Relaxed structures from a DFT study of Si on Hf's site near the interface of monoclinic HfO2(001) on amorphous SiO2

They can include metastable forms and reference structures, such as a clean host or a free molecule. Learned potentials proposed many of the starting structures, and made any amorphous part.

A periodic cell (Hf99O356Si79, charge +2), relaxed in HSE06:
534
Lattice="11.5873 11.5557 0 -11.3424 11.5557 0 0 0 26.6217" pbc="T T T"
O 0.988 6.527 0.039
O 3.358 11.183 0.026
O -0.945 1.801 0.096
O 0.493 4.008 0.084
O -3.42 8.75 0.09
O 7.952 8.838 0.092
O -7.962 11.333 0.085
O -0.839 13.38 0.119
O 0.674 15.618 0.054
O 3.017 20.191 0.088
O 1.313 18.295 0.213
O -5.115 15.678 0.289
O 6.315 15.669 0.306
O -1.834 5.346 0.498
O 0.691 9.141 0.486
O 2.909 13.746 0.525
O -8.532 13.863 0.535
O -1.677 16.859 0.512
O 0.734 20.867 0.512
O -3.852 11.792 0.64
O 7.593 11.772 0.637
Si 4.084 6.439 0.676
O 5.626 6.859 0.656
Hf -5.763 11.396 0.704
Hf 5.72 11.394 0.66
O -6.031 7.007 0.766
Hf 3.639 18.316 0.965
Hf -1.317 20.573 0.964
O 3.236 7.888 1.122
Hf -1.513 9.086 1.101
Hf 0.799 2.204 1.233
Hf 0.92 13.796 1.218
Hf -3.695 4.465 1.267
Hf -3.541 16.06 1.253
Hf 9.275 12.33 1.405
Hf -2.219 12.385 1.438
Hf 4.864 14.723 1.388
Hf -6.566 14.758 1.371
Hf -9.034 10.095 1.548
Hf 2.315 10.121 1.542
O 3.786 5.123 1.586
Hf 0.14 5.54 1.605
Hf 0.265 17.148 1.584
Hf -4.664 7.967 1.675
Hf 6.865 7.989 1.668
O 3.749 16.421 1.748
O 1.287 11.821 1.769
O -10.127 11.852 1.78
O 8.456 14.223 1.809
O -2.999 14.258 1.833
O -5.575 9.73 1.899
O 5.828 9.69 1.853
O -0.868 7.359 1.963
O -0.7 18.912 2.008
O -1.334 10.683 2.407
O 10.15 10.68 2.403
O -5.852 13.034 2.357
O 5.587 12.965 2.358
O -3.727 6.164 2.46
O 3.256 8.323 2.485
O 1.037 15.329 2.537
O -3.573 17.732 2.47
O 0.931 3.754 2.557
O -8.163 8.37 2.568
O -0.636 1.731 2.736
O -2.865 8.681 2.737
O 8.61 8.667 2.703
O -0.492 13.286 2.748
O 3.813 10.913 2.77
O -7.571 10.989 2.763
O -5.022 15.587 2.813
O 6.435 15.551 2.823
O 1.84 17.825 2.799
O 1.581 6.231 2.892
O -1.185 5.091 3.203
O 3.673 14.391 3.218
O -7.773 14.505 3.161
O -1.003 16.673 3.224
O 1.235 9.712 3.265
O -3.177 12.129 3.307
O 8.28 12.103 3.276
O 1.402 21.299 3.275
O 5.857 7.57 3.425
O -5.566 7.585 3.492
Hf 2.577 4.65 3.747
Hf -2.007 6.947 3.708
Hf 4.898 9.373 3.744
Hf -11.104 11.552 3.659
Hf 0.334 11.564 3.7
Hf 7.281 13.828 3.696
Hf -4.188 13.869 3.71
Hf 2.755 16.161 3.694
Hf -1.833 18.525 3.716
Hf -6.627 9.363 3.753
Hf 4.096 12.594 4.027
Hf -7.369 12.66 4.008
Hf -2.826 10.309 4.146
Hf 8.696 10.301 4.103
Hf 1.907 19.487 4.136
Hf -0.614 3.343 4.167
Hf -5.157 5.679 4.184
Hf 1.675 7.889 4.165
Hf -0.476 14.915 4.166
Hf -5.029 17.252 4.17
O 6.669 10.026 4.442
O 2.061 12.333 4.398
O -9.39 12.392 4.384
O -2.607 3.022 4.515
O 4.312 5.393 4.468
O -4.818 10.042 4.473
O -2.476 14.602 4.514
O 4.445 16.94 4.473
O -0.289 7.538 4.582
O -0.1 19.114 4.562
O 3.598 8.289 5.044
O 10.563 10.566 5.045
O -5.484 12.892 5.027
O 5.99 12.87 5.026
O 1.313 3.672 5.106
O -3.25 5.931 5.111
O -0.926 10.558 5.056
O 1.437 15.189 5.094
O -3.126 17.497 5.113
O -7.809 8.259 5.159
O -0.291 1.48 5.338
O -7.095 10.748 5.338
O 4.403 10.729 5.336
O -0.181 13.021 5.34
O 2.067 6.093 5.434
O -2.533 8.393 5.375
O -4.73 15.35 5.378
O 6.733 15.335 5.384
O 2.195 17.634 5.405
O -2.374 19.949 5.358
O -0.968 4.386 5.95
O 1.332 8.947 5.93
O -3.193 11.303 5.944
O 8.29 11.304 5.909
O 3.722 13.592 5.885
O -7.745 13.651 5.864
O 1.495 20.529 5.914
O -5.512 6.586 6.045
O 5.952 6.633 6.01
O -0.837 15.946 5.952
Hf 1.606 1.746 6.294
Hf -5.203 10.972 6.313
Hf 6.292 10.974 6.306
Hf 1.723 13.302 6.294
Hf -0.477 20.178 6.347
Hf -2.986 4.055 6.359
Hf 3.939 6.359 6.373
Hf -0.65 8.623 6.375
Hf -2.854 15.623 6.356
Hf 4.047 17.917 6.383
Hf -8.355 9.663 6.748
Hf 3.095 9.662 6.716
Hf -1.441 11.986 6.737
Hf 10.033 11.981 6.721
Hf -6.022 14.324 6.723
Hf 5.439 14.312 6.72
Hf 0.759 5.071 6.818
Hf -3.782 7.352 6.803
Hf 0.902 16.628 6.797
Hf -3.636 18.913 6.791
O 2.128 11.441 7.021
O -9.322 11.459 7.029
O 4.38 4.557 7.143
O -4.764 9.129 7.1
O 6.726 9.136 7.09
O -2.37 13.801 7.135
O 9.099 13.796 7.136
O 4.486 16.089 7.133
O -0.159 6.861 7.245
O -0.019 18.417 7.235
O -0.46 21.835 7.638
O 1.647 3.357 7.711
O 4.001 7.974 7.707
O -0.596 10.278 7.651
O -5.142 12.617 7.654
O 6.332 12.606 7.651
O 1.774 14.908 7.705
O -2.9 5.657 7.766
O -7.466 7.961 7.763
O -2.77 17.218 7.763
O 0.106 1.29 7.949
O -6.684 10.527 7.929
O 4.781 10.522 7.914
O 0.23 12.842 7.948
O 2.451 5.918 8.041
O -2.121 8.196 8.034
O -4.322 15.187 7.988
O 7.143 15.177 7.991
O 2.574 17.471 8.034
O -1.987 19.749 8.022
O 2.019 9.307 8.493
O -2.515 11.648 8.526
O 8.946 11.636 8.508
O -7.076 13.992 8.519
O 4.4 13.988 8.526
O 2.134 20.865 8.502
O -0.315 4.708 8.62
O -0.183 16.266 8.612
O -4.802 7.04 8.679
O 6.653 7.035 8.652
Hf -5.802 8.812 8.95
Hf 5.662 8.814 8.929
Hf -10.377 11.117 8.88
Hf 1.091 11.111 8.881
Hf -3.435 13.437 8.912
Hf 8.035 13.428 8.91
Hf 3.321 4.216 8.984
Hf 3.448 15.765 8.978
Hf -1.245 6.515 9.084
Hf -1.11 18.07 9.073
Hf -6.649 12.163 9.293
Hf 4.82 12.154 9.285
Hf 0.156 2.892 9.386
Hf -4.368 5.207 9.445
Hf -2.092 9.836 9.377
Hf 9.375 9.83 9.362
Hf 0.279 14.452 9.381
Hf -4.247 16.772 9.444
Hf 2.478 7.56 9.453
Hf 2.612 19.115 9.461
O -4.08 9.546 9.726
O 7.385 9.533 9.72
O -8.641 11.825 9.662
O 2.824 11.823 9.653
O -1.829 2.435 9.87
O 0.523 7.1 9.925
O -1.707 13.999 9.865
O -6.25 16.446 9.861
O 5.216 16.448 9.858
O 0.652 18.657 9.921
O -0.207 10.14 10.202
O 6.706 12.403 10.248
O -0.087 21.7 10.195
O 2.02 3.189 10.306
O -4.76 12.409 10.252
O 2.143 14.742 10.3
O -2.502 5.374 10.39
O -7.038 7.744 10.387
O 4.418 7.744 10.357
O -2.379 16.934 10.386
O 0.464 0.999 10.55
O -6.333 10.238 10.512
O 5.134 10.234 10.5
O 0.587 12.552 10.548
O 7.459 14.849 10.53
O -4.007 14.854 10.53
O 2.833 5.608 10.638
O 2.959 17.163 10.632
O -1.775 7.921 10.725
O -1.647 19.475 10.719
O 2.106 8.83 11.1
O -2.496 10.953 11.141
O 8.966 10.952 11.128
O -7.03 13.19 11.062
O 4.436 13.181 11.057
O 2.233 20.388 11.104
O -0.091 15.425 11.248
O -0.215 3.868 11.255
O -4.75 6.117 11.509
Hf -9.027 12.773 11.536
Hf 2.44 12.773 11.528
O -4.63 17.682 11.498
Hf -2.251 3.623 11.595
Hf 4.705 5.923 11.63
Hf -4.409 10.466 11.609
Hf 7.058 10.46 11.6
Hf -2.127 15.181 11.591
Hf 4.83 17.477 11.632
Hf 0.11 8.249 11.719
Hf 0.237 19.801 11.714
Hf -0.708 11.537 11.841
Hf 10.752 11.534 11.833
Hf -5.217 13.762 11.8
Hf 6.247 13.756 11.796
Hf -7.611 9.467 11.904
Hf 3.852 9.469 11.889
Hf 1.55 4.597 12.041
Hf 1.675 16.152 12.034
O -8.447 11.141 12.332
O 3.01 11.137 12.323
Hf -3.066 7.035 12.402
O -3.955 8.762 12.369
O 7.52 8.762 12.37
Hf -2.937 18.59 12.395
O -6.335 15.423 12.487
O 5.13 15.418 12.486
O 1.458 6.872 12.577
O 1.586 18.422 12.571
O -0.456 9.835 12.708
O -0.335 21.388 12.698
O -1.712 13.21 12.793
O 9.753 13.208 12.791
O 2.664 14.45 12.844
O 2.542 2.897 12.853
O -4.142 12.232 12.876
O 7.325 12.227 12.871
O -7.458 7.695 12.988
O 4.007 7.698 12.972
O -3.731 14.629 13.041
O 7.733 14.624 13.039
O -2.128 4.949 13.083
O -6.016 10.517 13.083
O 5.446 10.517 13.074
O -2 16.504 13.079
O -0.991 7.071 13.174
O -10.654 12.201 13.151
O 0.811 12.21 13.157
O -0.862 18.624 13.17
O 3.282 5.389 13.271
O 3.406 16.937 13.269
Si -7.344 14.676 13.55
Si 4.118 14.673 13.546
Si 2.718 6.884 13.587
O -6.563 13.166 13.597
O 4.901 13.163 13.589
Si -3.098 13.262 13.648
Si 8.367 13.258 13.644
O 0.586 16.33 13.644
Si 2.84 18.431 13.589
O 0.458 4.778 13.65
Si -0.891 5.582 13.938
Si -0.762 17.135 13.934
Si -6.313 11.616 14.237
Si 5.153 11.616 14.23
O 1.603 9.831 14.267
O 1.724 21.369 14.259
O -3.41 6.936 14.37
O -3.278 18.479 14.363
Si -10.646 11.27 14.466
Si 0.824 11.287 14.477
O 10.777 10.998 15.048
O 2.319 7.418 15.059
O -0.681 11.014 15.065
O -7.552 11.068 15.068
O 3.915 11.072 15.067
O -7.426 15.095 15.06
O 4.021 15.075 15.06
O 2.432 18.955 15.062
O -3.147 13.233 15.268
O 8.32 13.235 15.264
O -5.207 11.804 15.384
O 6.259 11.811 15.374
O -1.07 5.38 15.533
Si 1.623 8.806 15.535
O -0.937 16.928 15.529
Si 1.739 20.347 15.531
O -2.492 9.094 15.57
O 8.967 9.08 15.574
O -9.844 11.949 15.719
O 1.63 11.968 15.725
Si -3.25 7.66 15.785
Si -3.124 19.195 15.783
O 0.196 20.186 15.948
O 0.08 8.642 15.956
Si -1.105 9.763 16.018
Si -0.987 21.308 16.009
Si -4.45 12.933 16.24
Si 7.013 12.942 16.231
Si -8.572 11.121 16.302
Si 2.901 11.134 16.305
O 6.76 7.843 16.42
O -4.705 7.881 16.426
O 6.123 14.294 16.436
O -5.343 14.282 16.451
Si -6.73 15.133 16.504
Si 4.732 15.139 16.496
O -9.005 9.589 16.67
O 2.462 9.605 16.677
O 4.796 5.144 16.822
O 4.903 16.713 16.792
O -2.464 6.864 16.985
O -2.336 18.4 16.984
Si -1.231 5.832 17.073
Si -1.097 17.373 17.072
O -1.216 10.305 17.518
O 10.254 10.309 17.503
O -7.821 14.51 17.504
O 3.657 14.524 17.52
O 0.121 6.563 17.576
O 4.556 7.709 17.638
O -7.939 11.867 17.57
O 3.538 11.882 17.57
O 0.251 18.107 17.577
O -6.897 7.704 17.67
O -4.125 12.315 17.695
O 7.332 12.328 17.688
Si -5.389 8.312 17.806
Si 6.062 8.321 17.776
O 6.305 9.906 17.849
Si 4.18 6.155 17.932
O -5.159 9.896 17.926
Si 4.308 17.702 17.934
O 2.597 5.989 18.078
O 2.727 17.545 18.099
O -1.454 4.653 18.205
O -1.315 16.187 18.199
Si -8.275 13.238 18.37
Si 3.211 13.248 18.383
O 1.495 1.698 18.696
Si -4.421 11.084 18.735
Si 7.037 11.072 18.697
O 1.643 13.26 18.728
Si 1.189 6.353 18.757
Si 1.313 17.908 18.768
Si -1.388 10.577 19.083
Si 10.066 10.569 19.068
O -4.813 7.663 19.191
O 6.615 7.72 19.191
O 4.907 5.71 19.303
O 5.055 17.216 19.281
O -2.983 10.686 19.385
O 8.468 10.668 19.352
O -0.583 11.917 19.459
O 10.858 11.916 19.451
O 1.338 7.695 19.627
O 1.451 19.253 19.632
Si -0.755 4.359 19.668
O 0.653 5.16 19.705
O -7.373 13.282 19.691
O 4.121 13.283 19.699
Si -0.628 15.907 19.672
O 0.773 16.716 19.715
Si 0.38 1.453 19.847
O -0.7 9.378 19.939
O -5.481 11.428 19.901
O 5.965 11.377 19.863
Si 0.523 13.008 19.872
O -0.595 20.925 19.922
O -0.451 2.818 19.991
O -0.31 14.372 20.022
Si -5.338 6.407 20.056
Si 6.103 6.468 20.066
O -4.113 5.401 20.307
O -4.005 17.031 20.312
Si 0.746 8.899 20.491
O -9.647 10.109 20.453
O 1.846 10.098 20.464
Si 0.849 20.457 20.492
Si 4.967 12.334 20.68
Si -6.532 12.351 20.694
O -1.677 4.852 20.907
O -1.575 16.406 20.889
O -10.16 12.544 21.198
O 1.319 12.521 21.225
Si -3.142 4.996 21.527
O -5.981 6.8 21.503
O 5.457 6.863 21.514
O -7.667 11.535 21.55
O 5.987 13.256 21.514
Si -3.033 16.58 21.516
Si -9.27 11.225 21.576
Si 2.232 11.213 21.585
O 3.83 11.535 21.553
O -5.565 13.301 21.559
O 5.357 15.727 22.022
O -6.167 15.793 22.025
O 0.676 20.019 22.048
O 0.581 8.452 22.05
O -3.63 15.175 22.123
O 7.884 15.147 22.173
Si 6.389 14.534 22.385
Si -5.127 14.598 22.376
Si 5.042 5.745 22.6
O -3.163 6.206 22.638
Si 5.179 17.235 22.585
O -3.033 17.757 22.655
O -9.749 10.6 23.018
O 1.786 10.559 23.034
O 3.693 17.357 23.142
O 3.578 5.907 23.224
Si 0.799 9.304 23.398
Si 0.877 20.876 23.398
O -5.422 5.827 23.866
Si -4.052 6.644 23.927
O 6.187 13.988 23.91
O -5.283 14.111 23.925
O -5.306 17.408 23.871
O -0.63 9.802 23.957
Si -3.906 18.174 23.963
O -0.56 21.344 23.954
O -4.358 8.198 24.209
O 7.156 8.18 24.229
O -1.219 12.24 24.348
O 10.305 12.243 24.323
O -0.111 2.949 24.411
O -0.138 14.538 24.427
O 1.86 16.157 24.359
O 1.768 4.742 24.49
O -3.135 10.382 24.523
O 8.294 10.437 24.497
O 1.324 8.344 24.621
O 3.659 12.929 24.592
O -7.796 13.066 24.606
Si 3.358 16.683 24.579
O 1.472 19.958 24.592
Si 3.271 5.234 24.66
O -0.745 5.424 24.716
Si -1.61 10.74 24.81
Si 9.83 10.762 24.792
O -0.574 17.068 24.761
Si 4.932 13.935 24.899
Si -6.51 14.039 24.938
O 4.275 15.395 24.971
Si 0.376 4.325 25.103
O -7.163 15.514 25.086
Si 0.474 15.894 25.061
Si -0.317 1.584 25.207
Si -0.261 13.164 25.21
O -3.242 6.168 25.254
Si -4.144 9.383 25.3
Si 7.298 9.418 25.273
O -3.146 17.593 25.273
Si -1.722 6.181 25.73
O 5.953 10.182 25.699
O -10.171 12.602 25.706
O 1.235 12.612 25.654
O 3.562 17.72 25.739
O 3.52 6.333 25.806
O -5.458 10.153 25.777
Si -1.618 17.774 25.76
O -1.08 7.729 25.883
Si 0.621 7.925 26.014
Si 2.864 12.573 25.958
Si -8.538 12.666 25.994
O -1.169 19.278 26.01
Si 1.518 19.774 26.185
O -1.409 10.699 26.424
O 9.986 10.757 26.414
O 5.332 13.329 26.373
O -6.101 13.386 26.385
